First-principles data

ThBC [C2/m]
functional: r2SCAN+rVV10
magnetic moment: 0.00 μB per atom

yttrium protactinium carbide YPaC$_{2}$ [R$\bar{3}$m]
functional: r²SCAN
volume: 16.7 Å³ per atom

actinium platinum silicide AcPtSi$_{3}$ [I4mm]
functional: PBEsol
formation energy: -0.87 eV per atom

K$_{2}$PbGeH$_{6}$ [Pm]
functional: r2SCAN+rVV10
volume: 17.7 Å³ per atom

NaTh2S6 [Pmm2]
functional: r2SCAN+rVV10
energy above competing phases: 91 meV/atom
states at Fermi level: 0.06 per eV per atom

LiSbS$_{2}$ [P2/c]
functional: r²SCAN
calculated band gap: 1.45 eV

Li2FeIO6 [R-3]
functional: r2SCANh
volume: 9.9 Å³ per atom

Ir2ZnAl [Fm-3m]
functional: PBEsol, at 300 K with vibrations
volume at 300 K with vibrations by PBEsol: 13.46 Å³ per atom

indium aluminum telluride InAlTe$_{2}$ [Pmn2$_{1}$]
functional: r2SCAN+rVV10
volume: 30.3 Å³ per atom

RbB2F7 [P2]
functional: r2SCAN+rVV10
density: 2.58 g/cm³
cohesive energy: 5.12 eV/atom

La4NpS5 [I4/m]
functional: r²SCAN
formation energy: -2.35 eV per atom

calcium cadmium arsenide CaCd$_{2}$As$_{2}$ [P$\bar{3}$m1]
functional: r²SCAN
calculated band gap: 0.74 eV

Li$_{6}$Pt$_{7}$Al$_{16}$ intermetallic [Fm$\bar{3}$m]
functional: r2SCAN, from the optical spectrum
plasma energy of the free electrons: 3.84 eV

Th$_{2}$Zn$_{17}$ intermetallic [R$\bar{3}$m]
functional: r²SCAN
magnetic moment: 0.00 μB per atom

WGaAl4 [P6322]
functional: r²SCAN
magnetic moment: 0.00 μB per atom

calcium zinc aluminum silicide Ca$_{2}$ZnAl$_{2}$Si [P$\bar{6}$m2]
functional: r²SCAN
volume: 22.9 Å³ per atom

Ca$_{2}$GeAsN$_{2}$ [P4mm], wavelength: 633, thickness: 20
functional: r²SCAN
least plasma energy over polarisations: 1.09 eV
reflectance at 633 nm: 60 %
plasmonic quality −ε1/ε2 at 633 nm: 0.79
lightness L*: 81
redness a*: -1
yellowness b*: 8

NaNH2 [C2/c]
functional: r²SCAN
formation energy: -0.40 eV per atom
expt.: NaNH2 (Fddd): formation enthalpy = -123.84 kJ/mol, or -0.32088 eV/atom (298 K)

PbCuSF [P4/nmm]
functional: r2SCAN+rVV10
change of the mean refractive index with pressure: -2.02 10⁻³ per GPa
largest stress-optic coefficient: 28.3 per TPa
largest acousto-optic figure of merit for longitudinal sound: 15.13 10⁻¹⁵ s³/kg
largest Brillouin figure n⁷p²/ρv: 290.1 10⁻⁹ m² s/kg

Ca$_{5}$Zn$_{3}$ intermetallic [I4/mcm]
functional: r2SCAN+rVV10
density: 2.84 g/cm³
energy above competing phases: 0 meV/atom
cohesive energy: 2.19 eV/atom
states at Fermi level: 0.93 per eV per atom

lithium zinc nitride Li$_{4}$ZnN$_{2}$ [R$\bar{3}$m]
functional: derived from HSE06 and from r2SCAN's bands fitted to HSE06's (with spin-orbit coupling)
calculated band gap with spin-orbit coupling: 2.06 eV

SrTa4O11 [P6322]
functional: r²SCAN
density: 7.81 g/cm³
energy above competing phases: -15 meV/atom
cohesive energy: 7.28 eV/atom

magnesium beryllium phosphide MgBe$_{2}$P$_{2}$ [P$\bar{3}$m1]
functional: LAK
magnetic moment: 0.00 μB per atom

GeBrCl [Pmm2]
functional: HSE06
calculated least direct gap: 0.80 eV